Simulation summary

* beta-Si3N4, Mn replacing Si (Mn_Si), 1 × 10^20 defects per cm^3, each with charge -2 and 5 unpaired electrons, no scattering by free carriers, mean over crystal directions: r²SCAN + T-matrix and Boltzmann transport (remark: this method missed its lab check on dopants that give free carriers; the defect's scattering is probably a little low; leaves out scattering by the defect's spin or reorientation; may not be converged in the phonon mesh; this method makes the pure crystal's conductivity far too high) Δ(1/κ) at room temperature 8.7 m K/kW